Formula & Symmetry & System & Theory & Remark & Result \\
\hline
palladium diphosphide & C2/c, No. 15 & - & PBE & - & computed smallest direct gap 0.746 eV \\
hcp aluminum & P63/mmc, No. 194 & - & PBE & without LO-TO splitting & top optical phonon 295 cm⁻¹ \\
Li2HfMoO6 & R3, No. 146 & +1.6% biaxial strain parallel to (0001), zero out-of-plane strain & r2SCAN & - & computed smallest direct gap 3.587 eV \\
Cu2SeBr2 & Pmmm & - & rev-vdW-DF2 & - & energy of formation -0.3 eV per atom \\